{"compound": "single Cu adatom on Cu(100) with a 3:1 Cu:Co mixed surface layer", "method": "GGA-PBEsol", "remark": "the added element's arrangement is assumed", "distance to the nearest Cu atom (at the easiest hop's saddle) [Å]": 2.27, "height above the clean surface's outermost atom (at the easiest hop's saddle) [Å]": 1.79, "Bader charge (at the easiest hop's saddle) [e]": 0.02, "magnitude of its Hirshfeld spin moment (at the easiest hop's saddle) [μB]": 0.00}
{"compound": "gas-phase reaction MnBr(CO)5 → Mn(CO)5 + Br", "method": "ωB97M(2)//PBE0-D3(BJ)", "bond dissociation enthalpy at 298 K [kJ/mol]": 266.0}
{"compound": "clean α-Al2O3(0001) surface", "system": "etch step (*Br)2(*O)3AlBr → the surface without it + AlBr3(g) (AlBr3 leaving; once the site has reacted with 3 HBr), 1.37 nm² supercell", "method": "RPBE//r2SCAN+rVV10", "remark": "not checked against measurements; the products lie above the transition state; the saddle covers only part of the step", "activation barrier [eV]": 2.25}
{"compound": "orthorhombic La3Sn5", "space_group": "Cmcm", "system": "at the r2SCAN equilibrium geometry, lattice constants ordered b < a < c", "method": "LAK", "mean Fermi velocity [×10⁵ m/s]": 3.57}